First-principles data

formula; symmetry; theory; remark; result
AsTeF; P63mc; SOGGA; -; hole effective mass (harmonic mean over directions) 0.642 m_e
rhombohedral potassium hexafluoroiodate (KIF6); R-3, #148; DFT-PBEsol; -; "hole effective mass (harmonic mean over directions) 4.107 m_e; VRH shear modulus G 5.71 GPa; VRH Young's modulus 14.82 GPa; C11 22.42 GPa; C12 11.20 GPa"
rhombohedral NaBa2AgBr6 (sodium barium silver bromide); R3, #146; DFT-PBEsol; doubtful; hole effective mass (harmonic mean over directions) 2.418 m_e
tetragonal Ca2In2O5 (calcium indium oxide); I-42m, #121; DFT-PBEsol; -; "hole effective mass (harmonic mean over directions) 1.713 m_e; VRH shear modulus G 34.08 GPa; VRH Young's modulus 92.69 GPa; C11 121.9 GPa; C12 88.82 GPa"
monoclinic As3PSe6; Pm, #6; DFT-r2SCAN; doubtful: the gap is so narrow that the bands may be inverted; hole effective mass (harmonic mean over directions) 0.420 m_e
triclinic ordered Al2Se2.5S0.5; P1, #1; AM05; -; "hole effective mass (harmonic mean over directions) 1.158 m_e; mixing energy relative to Al2Se3 and Al2S3 in the Cc structure 5.022 meV atom⁻¹"
monoclinic Cd4Zn2Se3STe2; C2, #5; DFT (LDA); -; hole effective mass (harmonic mean over directions) 0.139 m_e
Fr2CsI3Cl6; C2/m; DFT-r2SCAN; doubtful; hole effective mass (harmonic mean over directions) 1.552 m_e